formula & space group & case & method & net spin on all the Mn atoms [electrons] & net spin on all the N atoms [electrons] & net spin on all the O atoms [electrons] & net spin on all the Si atoms [electrons] \\
\hline
Si2N2O & Cmc21 & Mn atom occupying a Si lattice site (MnSi), -2 charge state, S = 5/2, symmetry close to C1 & PBEsol on HSE06 geometries & 4.35 & 0.36 & 0.15 & 0.14 \\